Simulation summary

Q: What does ωB97M-V/SMD//B3LYP-D4 give for the aqueous cleavage of the Al-O bond of Al(OH)2(H2O)-OSi(OH)3 (a cluster model of a silicate of Al) by HF2⁻ with NH4⁺ (3 further explicit waters, etchant at 1 mol/L, its parts already together, a path on which the metal first binds the new group) (remark: this method missed its lab check; includes the metal's uptake of water; the metal may hold too few waters; forms with a further bridge, which can be much lower, were left out)?
A: The electronic energy ΔE of the prereaction complex referenced to the free reactants is -86.4 kJ/mol, the TS1 electronic energy relative to infinitely separated reactants (Al-F bond forming, H transferring) is -70.6 kJ/mol, the ΔEel(INT1, bond intact, new non-aqua ligand on the metal) vs. separated reactants is -130.8 kJ/mol, the electronic energy of TS2 (Al–F bond formation) relative to separated reactants is -106.1 kJ/mol, the electronic energy of the second intermediate (bond intact, new non-water ligand on the metal) relative to separated reactants is -163.2 kJ/mol and the electronic energy ΔE of the third TS (transfer of H) measured from the isolated reactants is -105.2 kJ/mol.

Q: What does rev-vdW-DF2 give for breakdown of CHNH already adsorbed on Al-terminated θ-CuAl2(001) into co-products CH* and NH* (remark: this method missed its lab check)?
A: The activation energy from the adsorbed reactant is 1.00 eV.